First-principles data

crystal & space group & system & method & remark & result \\
\hline
Si8C7Ge & Pm & N(C) (site 1 of 7), 14.3% N & DFT (PBEsol) & - & density of states N(E) averaged over approximately EF ± 0.4 eV 0.170 states/eV per atom \\
Mo2Ta4SiCN4 & Imm2 & - & WC & - & density of states N(E) averaged over approximately EF ± 0.4 eV 0.354 states/eV per atom \\
CaF2-type CoSi2 & - & - & DFT-LDA & - & density of states N(E) averaged over approximately EF ± 0.4 eV 0.342 states/eV per atom \\
VMoS4 & P-6m2 & Cl(S) (next to 3 Mo), 1 in 16 & PBE+D3(BJ) & - & density of states N(E) averaged over approximately EF ± 0.4 eV 0.416 states/eV per atom; spin polarisation near the Fermi level -8.30 %; total magnetic moment per cell 1.258 μ_B; max. atomic spin moment ms 0.252 μ_B \\
NiPtSiGe & P4mm & - & r2SCAN meta-GGA & doubtful: the average over energy may be far from the value at the Fermi level itself, and can even change the other way & density of states N(E) averaged over approximately EF ± 0.4 eV 0.241 states/eV per atom \\
IrCo2 & P-3m1 & under -0.8% of biaxial strain in the (0001) plane & DFT-LDA & - & density of states N(E) averaged over approximately EF ± 0.4 eV 1.149 states/eV per atom; spin polarisation near the Fermi level -12.81 %; max. atomic spin moment ms 1.573 μ_B \\
TaNbCN & P3m1 & - & DFT (PBE) & - & density of states N(E) averaged over approximately EF ± 0.4 eV 0.555 states/eV per atom \\
L12 Ru3Nb & - & Nb(Ru)^{0}, 32-atom cell & DFT (PBE) & - & density of states N(E) averaged over approximately EF ± 0.4 eV 1.094 states/eV per atom \\
L10 CuNi & P4/mmm & Zn(Cu), 1 in 16 & r²SCAN+rVV10 & doubtful & density of states N(E) averaged over approximately EF ± 0.4 eV 1.013 states/eV per atom \\
Bi3Pt2P & P2_1 & - & DFT (PBEsol) & - & density of states N(E) averaged over approximately EF ± 0.4 eV 0.354 states/eV per atom; formation energy referenced to the Pa-3 phases of PtP2 and PtBi2 132.6 meV atom⁻¹ \\
TaSiC2 & P3m1 & - & DFT (PBE) & - & density of states N(E) averaged over approximately EF ± 0.4 eV 0.410 states/eV per atom \\
SnGe2 & P-3m1 & - & r²SCAN+rVV10 & doubtful & density of states N(E) averaged over approximately EF ± 0.4 eV 0.064 states/eV per atom \\
FeS & - & Li substituting for Fe in a sheet, 5.56% Li & r2SCAN meta-GGA & - & density of states N(E) averaged over approximately EF ± 0.4 eV 0.483 states/eV per atom \\
Ga4Ti2Y & I4/mmm & - & vdW-DF-C09 & - & density of states N(E) averaged over approximately EF ± 0.4 eV 0.787 states/eV per atom \\
Sn7Si & P-43m & Sb(Si), 1 in 4 & DFT (PBE) & - & density of states N(E) averaged over approximately EF ± 0.4 eV 0.125 states/eV per atom \\
NbAlTe4 & - & nanosheet & r2SCAN meta-GGA & - & density of states N(E) averaged over approximately EF ± 0.4 eV 0.348 states/eV per atom \\
Si2CGe & P3m1 & Bi(Ge), 1 in 9 & LAK & - & density of states N(E) averaged over approximately EF ± 0.4 eV 0.191 states/eV per atom \\
TiHf3N4 & Pm-3m & - & DFT (PBE) & - & density of states N(E) averaged over approximately EF ± 0.4 eV 0.358 states/eV per atom \\
TaTi3N4 & P-3m1 & neutral Ta-on-Ti antisite (site 1 of 2), 32-atom cell & DFT (PBE) & - & density of states N(E) averaged over approximately EF ± 0.4 eV 0.588 states/eV per atom \\
Mo3NbC2N2 & P3m1 & P(C) (next to 6 Mo), 1 in 8 & r²SCAN+rVV10 & - & density of states N(E) averaged over approximately EF ± 0.4 eV 0.291 states/eV per atom \\
RhCuAl2 & P4/mmm & - & DFT (PBEsol) & - & density of states N(E) averaged over approximately EF ± 0.4 eV 0.334 states/eV per atom \\
ZrCl3 & P6_3/mcm & Hf(Zr), 16.7% Hf & vdW-DF-cx & - & density of states N(E) averaged over approximately EF ± 0.4 eV 0.274 states/eV per atom \\
Ti3Hf2CN4 & R-3m & - & r2SCAN meta-GGA & - & density of states N(E) averaged over approximately EF ± 0.4 eV 0.358 states/eV per atom \\
AgO & P4_2/mmc & Li(Ag), 25% Li & DFT (PBEsol) & doubtful: the average over energy may be far from the value at the Fermi level itself, and can even change the other way & density of states N(E) averaged over approximately EF ± 0.4 eV 0.337 states/eV per atom \\
AuAg & R-3m & - & optB88-vdW & - & density of states N(E) averaged over approximately EF ± 0.4 eV 0.262 states/eV per atom \\
Pb4InMg3Na8 & P-6m2 & - & DFT (PBE) & - & density of states N(E) averaged over approximately EF ± 0.4 eV 0.252 states/eV per atom \\
MoNbS4 & Cm & Te(S) (site 3 of 4), 1 in 24 & r²SCAN+rVV10 & - & density of states N(E) averaged over approximately EF ± 0.4 eV 0.477 states/eV per atom \\
Nb3RuN4 & P3m1 & under -0.75% of biaxial strain in the (0001) plane & PW91 & - & density of states N(E) averaged over approximately EF ± 0.4 eV 0.479 states/eV per atom \\
Ga2Au & I4/mcm & - & DFT (PBEsol) & - & density of states N(E) averaged over approximately EF ± 0.4 eV 0.349 states/eV per atom \\
TaHfSi2 & R-3m & V(Hf)^{0}, 28-atom cell & DFT (PBE) & - & density of states N(E) averaged over approximately EF ± 0.4 eV 0.536 states/eV per atom \\
MoN & P6_3/mmc & O(N), 1 in 16 & r2SCAN meta-GGA & - & density of states N(E) averaged over approximately EF ± 0.4 eV 0.431 states/eV per atom \\
Ta3NiSi4 & Pm & - & AM05 & - & density of states N(E) averaged over approximately EF ± 0.4 eV 0.434 states/eV per atom \\